{"formula": "trigonal Ag₂CuAl (112̄0)", "sg": "P3m1", "case": "8.5 Å thick film", "xc": "PBE", "remark": "doubtful: it includes the strain energy of another functional's geometry", "E_surf [J m-2]": 1.01}
{"formula": "CaAg", "sg": "Cmcm", "case": "(100) surface, 6.2 Å film", "xc": "r2SCAN+rVV10", "remark": "doubtful: it includes the strain energy of another functional's geometry", "E_surf [J m-2]": 0.84}
{"formula": "rhombohedral ordered NaTa₀.₅Nb₀.₅O₃ (112̄0)", "sg": "R3̄", "case": "11.0 Å thick film", "xc": "MACE-MPA-0 (machine-learned potential)", "E_surf [J m-2]": 0.87}
{"formula": "monoclinic Ta₂Nb₂CN₃ (010)", "sg": "C2/m", "case": "6.0 Å thick film", "xc": "MACE-MPA-0 (machine-learned potential)", "E_surf [J m-2]": 2.19}
{"formula": "AlGaN2", "sg": "R-3m", "case": "(10-10) surface, 3.4 Å film", "xc": "PBEsol", "remark": "doubtful: it includes the strain energy of another functional's geometry", "E_surf [J m-2]": 2.26}
{"formula": "rhombohedral CaSiGe (112̄0)", "sg": "R3m", "case": "9.7 Å thick film", "xc": "PET-OMat-S (machine-learned potential)", "E_surf [J m-2]": 0.86}
{"formula": "tetragonal IrO₂ (100)", "sg": "P4₂/mnm", "case": "6.7 Å thick film", "xc": "SevenNet-0 (machine-learned potential)", "E_surf [J m-2]": 1.12}
{"formula": "frohbergite (FeTe₂)", "case": "(001) face, 7.8 Å thick film", "xc": "PBE", "remark": "doubtful", "E_surf [J m-2]": 0.95}
{"formula": "trigonal CoNiAs₂ (112̄0)", "sg": "P3̄m1", "case": "5.4 Å thick film", "xc": "r2SCAN", "E_surf [J m-2]": 1.32}
{"formula": "W3Ge2Si4", "sg": "C2/m", "case": "(010) surface, 9.2 Å film", "xc": "PBE", "E_surf [J m-2]": 2.01}
{"formula": "hexagonal ZrMoN₂ (112̄0)", "sg": "P6̄m2", "case": "7.5 Å thick film", "xc": "PBE", "E_surf [J m-2]": 1.51}
{"formula": "fluorite-type PtAl₂ (111)", "case": "6.8 Å thick film", "xc": "MEAM (force field)", "E_surf [J m-2]": 0.52}
{"formula": "orthorhombic Pd₄Co₂Si₃ (010)", "sg": "Amm2", "case": "5.2 Å thick film", "xc": "PBEsol", "E_surf [J m-2]": 2.22}
{"formula": "cubic Ir₂P (111)", "sg": "Fm3̄m", "case": "12.9 Å thick film", "xc": "PBE", "E_surf [J m-2]": 1.85}
{"formula": "monoclinic ordered Hf₀.₅Zr₀.₅O₂ (010)", "sg": "P2₁/m", "case": "3.6 Å thick film", "xc": "SevenNet-l3i5+D3(BJ) (machine-learned potential)", "E_surf [J m-2]": 1.15}
{"formula": "auricupride (AuCu₃)", "case": "(111) face, 6.4 Å thick film", "xc": "PBE", "remark": "doubtful: it includes the strain energy of another functional's geometry", "E_surf [J m-2]": 1.35}
{"formula": "β-Ge₃N₄ (0001)", "case": "7.7 Å thick film", "xc": "PET-OMat-S (machine-learned potential)", "E_surf [J m-2]": 1.95}
{"formula": "LiAlS2", "sg": "R3m", "case": "(11-20) surface, 9.4 Å film", "xc": "PBEsol", "E_surf [J m-2]": 0.38}
{"formula": "tetragonal TiTaNb₂C₄ (110)", "sg": "P4mm", "case": "8.8 Å thick film", "xc": "PET-MAD-S 1.6 (machine-learned potential)", "E_surf [J m-2]": 1.58}
{"formula": "trigonal CoNiAl (112̄0)", "sg": "P3m1", "case": "5.2 Å thick film", "xc": "EAM (force field)", "E_surf [J m-2]": 2.76}
{"formula": "CuPt-ordered Ga₀.₅Al₀.₅As (112̄0)", "sg": "R3m", "case": "10.0 Å thick film", "xc": "PBE+D3(BJ)", "remark": "doubtful: it includes the strain energy of another functional's geometry", "E_surf [J m-2]": 0.91}
{"formula": "LiBC", "sg": "P63/mmc", "case": "(11-20) surface, 4.1 Å film", "xc": "PBE", "E_surf [J m-2]": 2.96}
{"formula": "Ta3CN2", "sg": "Amm2", "case": "(010) surface, 4.6 Å film", "xc": "PBEsol", "E_surf [J m-2]": 3.56}
{"formula": "tetragonal SnHfO₄ (110)", "sg": "I4₁md", "case": "7.3 Å thick film", "xc": "PET-OMat-S (machine-learned potential)", "E_surf [J m-2]": 1.19}
{"formula": "hexagonal TiNbAlC (112̄0)", "sg": "P6̄m2", "case": "6.2 Å thick film", "xc": "r2SCAN", "remark": "doubtful: it includes the strain energy of another functional's geometry", "E_surf [J m-2]": 2.65}
{"formula": "hcp Al", "sg": "P63/mmc", "case": "(10-10) surface, 4.9 Å film", "xc": "PBEsol", "remark": "doubtful: it includes the strain energy of another functional's geometry", "E_surf [J m-2]": 0.90, "experiment": "Al (Fm-3m): mean surface energy = 1.14 J/m² (in ultra high vacuum or helium)"}
{"formula": "tetragonal NaMgAs (001)", "sg": "P4/nmm", "case": "14.4 Å thick film", "xc": "PBEsol", "remark": "doubtful: it includes the strain energy of another functional's geometry", "E_surf [J m-2]": 0.29}
{"formula": "hexagonal Cs₂TiPCl (112̄0)", "sg": "P6̄m2", "case": "8.5 Å thick film", "xc": "WC", "remark": "doubtful: it includes the strain energy of another functional's geometry", "E_surf [J m-2]": -0.06}
{"formula": "orthorhombic Cu₂GeSe₃ (100)", "case": "10.1 Å thick film", "xc": "PBE", "E_surf [J m-2]": 0.27}
{"formula": "orthorhombic TiNbO₄ (010)", "sg": "Cmmm", "case": "6.8 Å thick film", "xc": "SevenNet-l3i5 (machine-learned potential)", "E_surf [J m-2]": 0.53}
{"formula": "B20 NiSi", "sg": "P213", "case": "(001) surface, 11.2 Å film", "xc": "LDA", "remark": "doubtful: it includes the strain energy of another functional's geometry", "E_surf [J m-2]": 1.33}
{"formula": "tetragonal TaWMo (100)", "sg": "I4mm", "case": "4.8 Å thick film", "xc": "EAM (force field)", "E_surf [J m-2]": 2.64}